First-principles data

Formula & Space group & System & Theory & Remark & Result & lab value \\
\hline
Ta2As2P & Cm & - & GGA-PBEsol & - & volume 17.8 Å³/atom & - \\
chromia (Cr$_{2}$O$_{3}$) & Immm & spins parallel & HSE06 & - & magnetic moment 1.20 μB/atom & - \\
In$_{2}$AuAg$_{2}$Co & P-4m2 & - & GGA-PBEsol & - & volume 18.0 Å³/atom & - \\
CaRbSbCl$_{6}$ & P312 & - & PET-MAD-S 1.6 (machine-learned potential) & - & formation energy -1.89 eV/atom & - \\
L12 Pd$_{3}$Cr & Pm-3m & +1.6% biaxial strain in the (001) plane & HSE06 & doubtful & energy relative to the unstrained cell 3.552 meV/atom; mean in-plane stress, positive in tension 0.917 GPa & - \\
CrV$_{4}$CN$_{4}$ & I4mm & on the lattice of Ti4CrCN4 & GGA-PBEsol & doubtful & magnetic moment 0.16 μB/atom & - \\
Pd$_{2}$NiLa$_{3}$Mg$_{3}$ & P-62m & - & r2SCAN+rVV10 & - & volume 23.2 Å³/atom & - \\
chalcopyrite silver gallium telluride & - & +1.5% biaxial strain in the (001) plane & HSE06 & - & computed band gap 1.15 eV & unstrained AgGaTe2 (chalcopyrite, I-42d): band gap = 1.32 eV (300 K) \\
CoYC & P4$_{2}$/mmc & - & r2SCAN+rVV10 & - & formation energy -0.40 eV/atom & - \\
PbCoNi$_{2}$ & F-43m & - & r²SCAN & doubtful & volume 13.8 Å³/atom & - \\
K2CdSnI6 & R3 & -2% biaxial strain in the (0001) plane & r²SCAN & - & volume 42.3 Å³/atom & - \\
TlLi$_{2}$AsS$_{4}$ & I-42m & +1.5% biaxial strain in the (100) plane, other dimensions held & GGA-PBEsol & - & median energy of the optical transitions 4.966 eV; energy relative to the unstrained cell 1.680 meV/atom; mean in-plane stress, positive in tension 0.935 GPa & - \\